DFT results

r2SCAN run on La₄O in #221 finished: formation energy from the elements = -1.21 eV atom⁻¹
r2SCAN run on CuIn₂PSe₂ in #119 finished: formation energy from the elements = -0.49 eV atom⁻¹
r2SCAN run on CoPd₂In₂ in #156 (remark: doubtful) finished: formation energy from the elements = -0.19 eV atom⁻¹
PBEsol run on Mg3AlGaSe6 in R3m finished: formation energy from the elements = -0.88 eV atom⁻¹
rSCAN run on ScAgTe₂ in #113 (remark: doubtful: it includes the strain energy of another functional's geometry) finished: formation energy from the elements = -0.92 eV atom⁻¹
LDA run on Ti₂Ta₂Ru in #139 (remark: doubtful: it includes the strain energy of another functional's geometry) finished: formation energy from the elements = -0.25 eV atom⁻¹
TM run on Zr₂AlSi₂ in #15 (remark: doubtful: it includes the strain energy of another functional's geometry) finished: formation energy from the elements = -0.87 eV atom⁻¹
optPBE-vdW run on VZrS₃Se in #8 finished: formation energy from the elements = -1.23 eV atom⁻¹
WC run on Ba₃SnO in #74 finished: formation energy from the elements = -1.65 eV atom⁻¹
HSE06 run on ordered LaAlSe₀.₅S₁.₅ in #6 finished: formation energy from the elements = -1.59 eV atom⁻¹
r2SCAN+SOC run on Y₂Ag₃Pt₃P₂ in #42 finished: formation energy from the elements = -0.66 eV atom⁻¹
r2SCAN run on KO₄Cl in #121 finished: formation energy from the elements = -0.72 eV atom⁻¹; vs measured: KO4Cl (Pnma): formation enthalpy = -103.2 kcal/mol, or -0.7459 eV/atom (single crystal, 298 K)